Task: estimate the RPBE on rescaled r2SCAN geometries result for He trapped at a vacancy of Ti in tetragonal TiAlN2 (space group I4_1/amd) (remark: not checked against measurements; the lone vacancy reconstructs, with one Al atom moved from its own site to a site of Ti).
Answer: log10 of the vacancies per host atom needed to trap half of the He (100 °C) -51.5, log10 of the vacancies per host atom needed to trap half of the He (400 °C) -28.6 and log10 of the vacancies per host atom needed to trap half of the He (800 °C) -18.0